Simulation summary

HSE06 run on As1 Ga3 N1 P1 [P3m1] finished: electronic DOS in a window of about ±0.2 eV centered on the Fermi energy = 0.053 states/eV per atom